Ga2In3As4Sb (R3m, #160) was studied in HSE06, where its calculated HOMO-LUMO energy gap ΔEHL equals 0.000 eV.

Within AM05, C_N (next to 4 In and 2 Sc) in AlIn2Sc3N6 (P2/m, #10) (C doping level: 16.7%) is found to have a calculated HOMO-LUMO energy gap ΔEHL of 0.000 eV.

Within WC, Zn4Cd3S3Te4 (R3m, #160) is found to have a calculated HOMO-LUMO energy gap ΔEHL of 0.017 eV.

Within HSE06, Ni_Zn in ZnY4Se3 (Pm-3m, #221) (1 out of 4) (remark: doubtful: the moment doesn't fit the electron count, so bands are partly filled on this k-mesh) is found to have a calculated HOMO-LUMO energy gap ΔEHL of 0.000 eV, a net μ_spin per cell of 1.755 Bohr magnetons and a maximum spin magnetic moment on a single atom of 0.114 Bohr magnetons.

Bi substituting for Sn (next to 2 Si and 2 Sn) in Sn4Ge3Si5 (Pm) (1 in 8) was studied in HSE06, where its calculated HOMO-LUMO energy gap ΔEHL equals 0.000 eV.

Sn substituting for V in a sheet of VTe4 (1 in 4) was studied in HISS (remark: doubtful: the moment doesn't fit the electron count, so bands are partly filled on this k-mesh), where its calculated HOMO-LUMO energy gap ΔEHL equals 0.000 eV, its net μ_spin per cell equals 2.084 Bohr magnetons and its maximum spin magnetic moment on a single atom equals 2.441 Bohr magnetons.

Within HSE06, Al_Sn in tin(II) telluride (Pnma, #62) (1 out of 16) is found to have a calculated HOMO-LUMO energy gap ΔEHL of 0.000 eV.

Within RS-DDH, Sn_Ta in trirutile-type nickel tantalate (1 out of 8) is found to have a calculated HOMO-LUMO energy gap ΔEHL of 1.467 eV, a net μ_spin per cell of 7 Bohr magnetons and a maximum spin magnetic moment on a single atom of 1.729 Bohr magnetons.